Computed values

CuFeSiO4 (I-4)
functional: r2SCAN+rVV10
site magnetic moment (max.): 3.64 μ_B
saturation magnetisation μ_0M_s: 0.69 T
magnetic energy difference ΔE = E_other − EFM (lowest-energy other order): 8.3 meV per magnetic atom

quaternary Heusler TiVCrAl
functional: r2SCAN+rVV10
ρ_calc: 4.92 g/cc
cohesion energy: 4.66 eV/atom

Y3Au3Sb4 (I-43d)
functional: r2SCAN
net magnetic moment μ: 0.00 μB per atom

YSeS (P2_1/c)
functional: r2SCAN
net magnetic moment μ: 0.00 μB per atom

4H-Ge (P63/mmc)
functional: HSE06
computed smallest valence-to-conduction band separation at the same k-point: 0.57 eV

LiCr2F6 (P1)
functional: r2SCAN+U
ρ_calc: 3.52 g/cc

LiY2CuSe4 (R3m)
functional: r2SCAN
net magnetic moment μ: 0.00 μB per atom

Ta4Cu5Al3 (Amm2)
functional: PBE
V/N: 14.4 Å³ per atom

KTlPb2S3 (C2)
functional: r2SCAN+rVV10
ρ_calc: 6.05 g/cc
cohesion energy: 3.40 eV/atom

La6Pb2CN (Fm-3m)
functional: r2SCAN
E_form: -0.84 eV/atom

LiOsO2F2 (P2_12_12)
functional: a study of an altermagnet's splitting in HSE06 (with r2SCAN's k-mesh correction)
mean AM spin splitting at the HSE06 level: 0.145 eV

SrHf2TaN5 (Cm)
functional: PBEsol
net magnetic moment μ: 0.00 μB per atom